Calculated properties

α-cristobalite SiO2(101) with 4.9 single silanols per nm², band of the torsion of OH bonded to Hf (one mode per cell) at the reacting site before the step O-Hf(C5H5)(NMe2)(OH)* + H2O → O-Hf(C5H5)(OH)2* + HNMe2 (earlier: HfCp(NMe2)3 binds at O-H and loses NMe2 as HNMe2, then H2O replaces the grafted group's NMe2 with OH, releasing HNMe2), 1.6 nm² cell | r2SCAN+rVV10 (remark: such values missed their lab check in r2SCAN+rVV10; less sure, as it couples to atoms that were held) | harmonic vibrational frequency 558 1/cm | harmonic frequency of the deuterated isotopologue (D replacing H) 414 1/cm